Formula, Symmetry, System, Method, Remark, Result
HgZn₃SSe₃, Cm, ε_biax = +2.4% in the (001) plane, r²SCAN, -, directionally averaged hole effective mass (harmonic mean) 0.264 m₀; strain energy 6.940 meV per atom; average in-plane stress (tensile positive) 2.007 GPa
PtGe₂SSe₂, P3m1, -, SOGGA11, -, formation enthalpy -0.11 eV per atom
Ba₆Re₂N₆O, R3̄, -, GGA-PBEsol, -, Debye temperature derived from elastic moduli 250.4 K
Au4CuIn4, I-42m, -, r²SCAN, doubtful: this method may have relaxed the cell to another structure than the given one, cell volume per atom 21.8 Å³/atom
YFeGa intermetallic, P4/nmm, ε_biax = -1% in the (110) plane, rMS-RPBEl, -, DOS near EF (about ±0.2 eV) 0.587 states/eV per atom; strain energy 2.689 meV per atom; average in-plane stress (tensile positive) -1.902 GPa
magnesium manganese selenide (MgMnSe₂), P4̄m2, under 3 GPa pressure, SevenNet-l3i5 (machine-learned potential), -, cell volume per atom 24.9 Å³/atom
Pt₅Ni₂ intermetallic, I4/mmm, uniaxially strained by +1% along [110], HSE, "doubtful: the cells may be in different spin or electronic states, so their differences needn't come from the stated change", cell volume per atom 14.2 Å³/atom
In2Al4N5As, P3m1, -, MACE-MPA-0 (machine-learned potential), -, formation enthalpy -0.67 eV per atom